We ran DFT-r2SCAN on interstitial hydrogen in PuNi3-type Ni3Pr (remark: 4f moments left out) and found that its binding energy of a single interstitial H atom is 0.31 eV, its V(host + one H atom) − V(host) is 3.4 Å³ and its ΔM_tot of the cell on adding one H atom is -1.13 μB.